DFT (LDA) predicts that barium-doped Hf0.75Zr0.25O2 in the polar Pca2_1 phase, Ba on 3.12% of cation sites with compensating V_O on 1.56% of O sites (fully relaxed, one Hf23Zr8BaO63 special quasirandom structure (SQS), single-domain, x_1 along the long axis and x_3 along P, with P referenced to fluorite) (remark: not checked against measurements) has a piezoelectric coefficient d33 of -3.1 pm/V, a piezoelectric coefficient d31 of -1.0 pm/V, a piezoelectric coefficient d32 of -3.0 pm/V, a piezoelectric coefficient d15 of -1.8 pm/V, a piezoelectric coefficient d24 of 7.0 pm/V and a d33,f (clamped film, along c) of -4.42 pm/V.
DFT-r2SCAN gives wurtzite GaN alloyed with Sc at 41.7% of cation sites, with Sc filling contiguous (0001) planes in turn (Ga28Sc20N48 supercell, cell relaxed to zero stress, no domain walls) (remark: the same calculation in r2SCAN+rVV10 missed its lab check) a piezoelectric coefficient d33 of 6.3 pm/V, a piezoelectric coefficient d31 of -2.7 pm/V, a piezoelectric coefficient d15 of -5.0 pm/V and a d33,f (clamped film, along c) of 3.89 pm/V.
DFT (LDA) gives wurtzite AlN co-doped with Be (12.5% of cation sites) and Ti (12.5% of cation sites) (single-domain, fully relaxed Al36Be6Ti6N48 supercell, one special quasi-random structure) (remark: the same calculation in r2SCAN+rVV10 missed its lab check) a piezoelectric coefficient d33 of 14.2 pm/V, a piezoelectric coefficient d31 of -5.0 pm/V, a piezoelectric coefficient d15 of -2.2 pm/V and a d33,f (clamped film, along c) of 9.31 pm/V.
DFT-PBEsol gives wurtzite Al0.67Sc0.33N with C and O substituting for 4.17% and 4.17% of the anions, respectively (single-domain, fully relaxed Al32Sc16C2N44O2 supercell, one special quasi-random structure) (remark: the same calculation in r2SCAN+rVV10 missed its lab check) a piezoelectric coefficient d33 of 29.0 pm/V, a piezoelectric coefficient d31 of -10.1 pm/V, a piezoelectric coefficient d15 of -2.5 pm/V and a d33,f (clamped film, along c) of 15.02 pm/V.
DFT-HSE06 gives polar orthorhombic (Pca21) HfO2 with Al on 3.12% of the cation sites, Gd on 3.12% of the cation sites and compensating vacancies on 1.56% of the O sites (stress-free, one quasi-random Hf30AlGdO63 cell, single domain, axis 1 the long one and 3 along the polarization as counted from fluorite) (remark: not checked against measurements) a piezoelectric coefficient d33 of -1.9 pm/V, a piezoelectric coefficient d31 of -5.5 pm/V, a piezoelectric coefficient d32 of -1.1 pm/V, a piezoelectric coefficient d15 of -4.6 pm/V, a piezoelectric coefficient d24 of 6.6 pm/V and a d33,f (clamped film, along c) of -3.49 pm/V.
DFT-HSE06 predicts that wurtzite AlN co-doped with Mg (4.17% of cation sites) and V (2.08% of cation sites) (single-domain, fully relaxed Al45Mg2VN48 supercell, one special quasi-random structure) (remark: the same calculation in r2SCAN+rVV10 missed its lab check) has a piezoelectric coefficient d33 of 5.8 pm/V, a piezoelectric coefficient d31 of -2.3 pm/V, a piezoelectric coefficient d15 of -2.5 pm/V and a d33,f (clamped film, along c) of 4.37 pm/V.
DFT-r2SCAN predicts that wurtzite GaN co-doped with Zn (25% of cation sites) and W (8.33% of cation sites) (single-domain, fully relaxed Ga32Zn12W4N48 supercell, one special quasi-random structure) (remark: the same calculation in r2SCAN+rVV10 missed its lab check; the gap is narrow, which makes responses unsure) has a piezoelectric coefficient d33 of 2.8 pm/V, a piezoelectric coefficient d31 of -1.3 pm/V, a piezoelectric coefficient d15 of -2.5 pm/V and a d33,f (clamped film, along c) of 2.08 pm/V.
DFT-PBEsol predicts that o-ZrO2 (Pca2₁, polar) with 1.56% of O sites vacant and uncompensated (fully relaxed Zr32O63 supercell, single-domain, x_1 along the long axis and x_3 along P, with P referenced to fluorite) (remark: not checked against measurements) has a piezoelectric coefficient d33 of -3.4 pm/V, a piezoelectric coefficient d31 of -1.7 pm/V, a piezoelectric coefficient d32 of -3.0 pm/V, a piezoelectric coefficient d15 of -2.8 pm/V, a piezoelectric coefficient d24 of 9.5 pm/V and a d33,f (clamped film, along c) of -5.05 pm/V.
r2SCAN+rVV10 predicts that wurtzite GaN alloyed with Lu at 50% of the cation sites (single-domain, fully relaxed Ga24Lu24N48 supercell, one special quasi-random structure) (remark: this method missed its lab check) has a piezoelectric coefficient d33 of 34.2 pm/V, a piezoelectric coefficient d31 of -13.3 pm/V, a piezoelectric coefficient d15 of -2.8 pm/V and a d33,f (clamped film, along c) of 14.47 pm/V.
DFT (LDA) predicts that polar orthorhombic (Pca21) ZrO2 with Nb on 6.25% of the cation sites and N on 3.12% of the anion sites (fully relaxed, one Zr30Nb2O62N2 special quasirandom structure (SQS), single-domain, x_1 along the long axis and x_3 along P, with P referenced to fluorite) (remark: not checked against measurements) has a piezoelectric coefficient d33 of -3.0 pm/V, a piezoelectric coefficient d31 of -1.4 pm/V, a piezoelectric coefficient d32 of -3.1 pm/V, a piezoelectric coefficient d15 of -2.8 pm/V, a piezoelectric coefficient d24 of 9.9 pm/V and a d33,f (clamped film, along c) of -4.55 pm/V.
r2SCAN+rVV10 gives barium-doped ZrO2 in the polar Pca2_1 phase, Ba on 6.25% of cation sites with compensating V_O on 3.12% of O sites (fully relaxed, one Zr30Ba2O62 special quasirandom structure (SQS), single-domain, x_1 along the long axis and x_3 along P, with P referenced to fluorite) (remark: not checked against measurements) a piezoelectric coefficient d33 of -3.1 pm/V, a piezoelectric coefficient d31 of -1.8 pm/V, a piezoelectric coefficient d32 of -5.9 pm/V, a piezoelectric coefficient d15 of -4.5 pm/V, a piezoelectric coefficient d24 of 6.1 pm/V and a d33,f (clamped film, along c) of -5.47 pm/V.
DFT (LDA) gives wurtzite Al0.75Sc0.25N alloyed with B at 12.5% of the cation sites (single-domain, fully relaxed Al30Sc12B6N48 supercell, one special quasi-random structure) (remark: the same calculation in r2SCAN+rVV10 missed its lab check) a piezoelectric coefficient d33 of 26.9 pm/V, a piezoelectric coefficient d31 of -9.3 pm/V, a piezoelectric coefficient d15 of -2.1 pm/V and a d33,f (clamped film, along c) of 15.20 pm/V.
DFT-PBEsol predicts that wurtzite GaN alloyed with Yb at 25% of the cation sites (single-domain, fully relaxed Ga36Yb12N48 supercell, one special quasi-random structure) (remark: the same calculation in r2SCAN+rVV10 missed its lab check) has a piezoelectric coefficient d33 of 10.9 pm/V, a piezoelectric coefficient d31 of -4.6 pm/V, a piezoelectric coefficient d15 of -4.2 pm/V and a d33,f (clamped film, along c) of 6.50 pm/V.
r2SCAN+rVV10 gives wurtzite Al0.67Sc0.33N with Ga on 25% of the cation sites (stress-free, one quasi-random Al20Sc16Ga12N48 cell, single domain) (remark: this method missed its lab check) a piezoelectric coefficient d33 of 18.0 pm/V, a piezoelectric coefficient d31 of -6.7 pm/V, a piezoelectric coefficient d15 of -2.8 pm/V and a d33,f (clamped film, along c) of 10.03 pm/V.
r2SCAN+rVV10 predicts that wurtzite-type Zn0.67Mg0.33O containing 2.08 at.% substitutional selenium on an anion basis (single-domain, fully relaxed Zn32Mg16O47Se supercell, one special quasi-random structure) (remark: this method missed its lab check) has a piezoelectric coefficient d33 of 15.8 pm/V, a piezoelectric coefficient d31 of -7.2 pm/V, a piezoelectric coefficient d15 of -11.2 pm/V and a d33,f (clamped film, along c) of 7.78 pm/V.
r2SCAN+rVV10 gives wurtzite BeO alloyed with Zn at 33.3% of the cation sites (single-domain, fully relaxed Be32Zn16O48 supercell, one special quasi-random structure) (remark: not checked against measurements) a piezoelectric coefficient d33 of 2.9 pm/V, a piezoelectric coefficient d31 of -1.6 pm/V, a piezoelectric coefficient d15 of -2.8 pm/V and a d33,f (clamped film, along c) of 1.92 pm/V.